Calculations on ZnSe0.6875Te0.3125/Hg0.0625Zn0.9375Se0.9375Te0.0625 on ZnSe(001) with HSE06+SOC yield a CBO (second layer relative to the first layer) of -0.270 eV, a VBO (first layer relative to the second layer) of 0.391 eV, a calculated Eg(first layer) of 1.83 eV and a calculated Eg(second layer) of 1.95 eV.
With r²SCAN+rVV10 with HSE06 band edges, we obtain for RbTmO₂ (0001) on a TiO₂ (110) (P4₂/mnm) substrate (remark: 4f levels left out) a VBO (film relative to the substrate) of 2.18 eV and a CBO (film relative to the substrate) of 3.92 eV.
With r2SCAN meta-GGA, we obtain for L12 Fe₃Ge a ρ of 8.11 g/cm³, an E_compound − E_competing phases of -17 meV per atom, a crystal binding energy relative to isolated atoms of 4.54 eV atom⁻¹ and a DOS at the Fermi level of 0.35 per eV per atom.
With r²SCAN+rVV10, we obtain for R-3m Bi(01-12) on F-43m NbRuSb(110) (remark: this method failed a lab check: work of separation) a separation work of 1.55 J/m².